Formula, Symmetry, Functional, Result
BaGe₂Te₃Se₂, "Fd3̄m, no. 227", r2SCAN+rVV10, crystallographic density D_x 5.24 g/cm3; energy above the lowest-energy combination of other phases 62 meV per atom; crystal binding energy relative to isolated atoms 3.56 eV atom⁻¹
zirconium cobalt antimonide (Zr₅CoSb₃), "P6₃/mcm, no. 193", DFT-PBEsol, crystallographic density D_x 8.11 g/cm3; energy above the lowest-energy combination of other phases 5 meV per atom; total DOS at the Fermi energy 0.87 per eV per atom
Ca3Pd2O6, C2/c, DFT-r2SCAN, crystallographic density D_x 5.14 g/cm3; energy above the lowest-energy combination of other phases 40 meV per atom; crystal binding energy relative to isolated atoms 4.90 eV atom⁻¹
Zn₁₁Tl intermetallic, "I4₁/amd, no. 141", DFT-r2SCAN, crystallographic density D_x 7.93 g/cm3; crystal binding energy relative to isolated atoms 1.48 eV atom⁻¹; total DOS at the Fermi energy 0.247 per eV per atom